Task: estimate the GGA-PBEsol result for WV in Pm3̄m.
Answer: density of states N(E) averaged over approximately EF ± 0.2 eV 0.793 states/eV per atom and average electron speed at the Fermi level 5.930 10⁵ m/s

Q: What does r²SCAN give for ZrNi2In in Fm-3m (on the lattice of TiNi2In)?
A: The net spin moment is 0.0 μ_B/atom.

Q: What does r²SCAN give for ZrTiV₂O₈ in P1?
A: The ρ is 4.840 g/cc, the mean NN distance is 1.848 angstrom, the cell parameter a is 4.646 angstrom, the b lattice parameter is 4.951 angstrom, the length of lattice vector c is 5.506 angstrom and the Zr–neighbour distance averaged over the 7 closest atoms is 2.227 angstrom.

Task: estimate the r²SCAN result for BaCu₄As₂ in Cmmm (+2.4% biaxial strain in the (100) plane) (remark: without LO-TO splitting).
Answer: highest optical phonon frequency at Γ 259 cm-1